DFT results

benzene adsorbed on hydroxylated α-Al2O3(0001), with 15.3 bridging OH per nm², molecular adsorption, coverage 0.73 nm⁻²; RPBE-D3//r²SCAN+rVV10 (remark: not checked against measurements); electronic adsorption energy ΔE_ads, exothermic negative: -0.53 eV
SiH₂I₂ adsorbate on a clean bixbyite Y₂O₃(111) slab, molecular adsorption, coverage 0.52 nm⁻²; HSE06-D3//r²SCAN+rVV10 (remark: not checked against measurements; at best metastable, as a reacted form is lower in r2SCAN+rVV10); electronic adsorption energy ΔE_ads, exothermic negative: -0.96 eV
Zr(NMe2)4 adsorbed on α-cristobalite SiO2(101) with 4.9 Si-CH3 per nm², molecular adsorption, coverage 0.61 nm⁻²; r²SCAN+rVV10 (remark: not checked against measurements); electronic adsorption energy ΔE_ads, exothermic negative: -0.60 eV
HF adsorbate on Si(111) with a complete Si–CH₃ termination layer, molecular adsorption, coverage 0.87 nm⁻²; CCSD(T)-corrected RPA+rSE//r²SCAN+rVV10 (remark: not checked against measurements); electronic adsorption energy ΔE_ads, exothermic negative: -0.10 eV
Mo(CO)₆ on hydroxylated monoclinic HfO₂(1̄11) with 2.3 terminal and 2.3 bridging OH per nm², molecular adsorption, coverage 0.76 nm⁻²; rev-vdW-DF2//r²SCAN+rVV10 (remark: not checked against measurements; a bond of the surface opens); electronic adsorption energy ΔE_ads, exothermic negative: -0.75 eV
SiH₂Cl₂ on unpassivated In₀.₅Ga₀.₅As(110), molecular adsorption, coverage 0.69 nm⁻²; r²SCAN+rVV10 (remark: this method missed its lab check; the alloy is an ordered stand-in; at best metastable, as a reacted form is lower in r2SCAN+rVV10); electronic adsorption energy ΔE_ads, exothermic negative: -0.57 eV
atomic O adsorbed on Si0.5Ge0.5(100)-(2×1), with one H on each dimer atom, coverage 0.82 per nm²; RPBE-D3//r²SCAN+rVV10 (remark: not checked against measurements; one random arrangement of the alloy; a bond of the surface opens); electronic adsorption energy ΔE_ads, exothermic negative: -6.00 eV; adsorption energy referenced to half a gas-phase O₂ molecule: -3.11 eV
Mo(110) with adsorbed CH₂NH; rev-vdW-DF2 (remark: this method missed its lab check); adsorbate binding energy (negative = attractive): -2.66 eV; formation energy (gas-phase references: CH₄, NH₃, H₂): -0.26 eV
CF3COOH adsorbed on hydroxylated monoclinic ZrO2(-111), with 4.5 bridging OH per nm², coverage 0.75 per nm², intact; rev-vdW-DF2//r²SCAN+rVV10 (remark: not checked against measurements; at best metastable, as a reacted form is lower in r2SCAN+rVV10; a bond of the surface opens); electronic adsorption energy ΔE_ads, exothermic negative: -1.19 eV
MeOH adsorbed on fluorinated rutile TiO2(110), with 5.2 terminal F and 5.2 bridging F per nm², coverage 0.87 per nm², intact; rev-vdW-DF2//r²SCAN+rVV10 (remark: not checked against measurements; depends on the slab's thickness; the surface is metastable, as it has a lower form); electronic adsorption energy ΔE_ads, exothermic negative: -0.45 eV